| Compound | Space group | Case | Functional | Remark | Result | lab value |
|---|---|---|---|---|---|---|
| LiYAlPN4 | I-4 | - | r2SCAN | - | formation enthalpy -1.35 eV per atom | - |
| ReI3 | P21/m | (110) surface, slab: large | the study of adsorption in HSE06 (starting from r2SCAN+rVV10's structures) | - | ΔE_ads(CO) at the HSE06 level -0.41 eV | - |
| LiCuAl intermetallic | P3m1 | - | r2SCAN | - | density 4.14 g/cm^3; atomization energy per atom 3.20 eV per atom; N(E_F) 0.164 per eV per atom | - |
| Fe5GeSi2 | Cmcm | - | r2SCAN | - | K_0 163 GPa | - |
| nickel orthotitanate | Fd-3m | - | r2SCAN+U | - | volume per atom 10.4 A^3/atom | - |
| ScMgGeAs | Cmcm | - | r2SCAN | - | magnetic moment per atom 0.00 μB/atom | - |
| 1T-cobalt diselenide | - | - | r2SCAN | - | formation enthalpy -0.29 eV per atom | CoSe2 (phase not stated): formation enthalpy -118.4 kJ/mol, or -0.409 eV/atom (298.15 K, direct synthesis calorimetry) |
| Mg4TiGe3As8 | P-4 | - | r2SCAN | - | magnetic moment per atom 0.00 μB/atom | - |
| lutetium pyrosilicate | P4_12_12 | (201) facet | r2SCAN | perhaps lowered by a distortion | surface formation energy 1.47 J m⁻² | - |
| cadmium titanium telluride (Cd2TiTe4) | I-4 | - | r2SCAN+rVV10 | - | magnetic moment per atom 0.00 μB/atom | - |
| Li2Ni23O24 | P2/m | - | r2SCAN+U | - | largest site-resolved magnetic moment 1.67 μ_B; magnetic polarization J 0.05 T; ferromagnetic stabilization energy relative to the lowest competing magnetic order -103 meV per magnetic atom | - |
| Dy12Si12O41 | C2/m | - | r2SCAN | - | volume per atom 13.1 A^3/atom | - |